Q: What does r2SCAN ΔSCF give for a Ga atom (neighbours O at 1.84, 1.84 and 1.85 Å; H at 1.63 Å; nearest metal In at 3.04 Å; 1.63 Å from the defect) at an O vacancy holding one H (charge +1; as H on metal; the missing O was bonded to 1 In, 2 Ga and 1 Zn; nearest metals Ga at 1.9 Å, In at 2.4 Å, Zn at 2.5 Å, Ga at 2.6 Å and Ga at 3.5 Å) in amorphous InGaZnO_x (In/Ga/Zn molar ratio 3/2/1) (remark: not checked against measurements; a learned potential made the glass; without the cell's charged background, about 0.2 eV higher per unit of positive charge)?
A: The Ga 2p core-level binding energy shift relative to the Ga average in the defect-free film is 0.35 eV.

Task: estimate the LAK ΔSCF on r2SCAN geometries result for a Ga atom (with a share of the trapped electrons; neighbours O at 1.83, 1.87 and 1.97 Å; nearest metal Ga at 2.52 Å; 1.8 Å from the defect) at an O vacancy (charge 0; the missing O was bonded to 3 Ga; nearest metals Ga at 1.4 Å, Ga at 1.8 Å, Ga at 2.2 Å, Ga at 2.8 Å and Ga at 3.0 Å) in amorphous Ga2O3 (remark: not checked against measurements; a learned potential made the glass).
Answer: Ga 2p core-level binding energy shift relative to the Ga average in the defect-free film -0.48 eV